DFT results

Mg7Nb2O6N3 [P-3m1, #164] by DFT-r2SCAN => bulk modulus 183 GPa
PbCdZn4BeIn8Se20 [P1, #1] by r²SCAN+rVV10 => volume 27 Å³/atom
V3Re4N5 [P-6m2, #187] by DFT-r2SCAN => volume 10 Å³/atom
AuZnAl [F-43m, #216] by DFT-r2SCAN => volume 18 Å³/atom
AlSi6C7H [P-3m1, #164] by r²SCAN+rVV10 => net moment 0.0 μB/atom
Rb4Ag33Cl2 [P-3, #147] by r²SCAN+rVV10 => volume 23 Å³/atom
In2ZrN2 [P-3m1, #164] by DFT-r2SCAN => density 6.13 g/cm³, energy above competing phases 200 meV/atom, cohesive energy 4.68 eV/atom, states at Fermi level 0.31 per eV per atom
Hf3SnS8 [P-3m1, #164] by r²SCAN+rVV10 => density 5.55 g/cm³, energy above competing phases 46 meV/atom, cohesive energy 5.45 eV/atom
Li4Ag5CuCd4In10S24 [P-4, #81] by r²SCAN+rVV10 => volume 23 Å³/atom
K3Ba(CN2)(OCN)3 [P1] by DFT-r2SCAN => energy of formation -1.0 eV/atom
LaAsTe [Pnma, #62], (102) facet by r²SCAN+rVV10 => surface energy 0.9 J/m2
Ni10Ge2BTe3 [Amm2, #38] by DFT-r2SCAN (remark: the magnetic order is undecided) => net moment 0.1 μB/atom
LaLuTiO5 [P21/c] by DFT-HSE06 => calculated band gap 5.4 eV
Ni2TaSi [P6_3/mmc, #194], (10-11) facet, non-spin-polarized by DFT-PBEsol => surface energy 2.8 J/m2
Ba4In2Te2S5 [P4/mbm] by r²SCAN+rVV10 => density 5.13 g/cm³, energy above competing phases -26 meV/atom, cohesive energy 4.46 eV/atom
CsMgP [P4/nmm] by r²SCAN+rVV10 => volume 28 Å³/atom
CaNb2O4 [Pbcm, #57] by DFT-HSE06 => calculated least direct gap 2.36 eV
Ba2(SO4)2·H2O [P3_121, #152], carriers: electrons by HSE06 with spin-orbit coupling where it matters, at 300 K => density-of-states mass of the electrons in HSE06 0.59 mₑ
CaPb2WO6 [P2_1/c, #14] by r²SCAN+rVV10 => energy of formation -2.2 eV/atom
RbTa16Si4Te16 [P4/m, #83] by r²SCAN+rVV10 => flatness of the equilibrium shape 1, elongation of the equilibrium shape 9.95, formation energy of a 5 nm particle -0.538 eV per atom
KNdTe2 [R-3m, #166] by DFT-r2SCAN (remark: 4f moments left out) => net moment 0.0 μB/atom
FeB4O7 [Cmcm, #63] by r²SCAN+U => bulk modulus 229 GPa
Bi3V2Br4 [P-1, #2], (001) facet by r²SCAN+rVV10 => surface energy 0.1 J/m2
AgTa7S14 [P63/m] by DFT-r2SCAN => density 6.70 g/cm³, energy above competing phases 3 meV/atom, cohesive energy 5.69 eV/atom, states at Fermi level 0.29 per eV per atom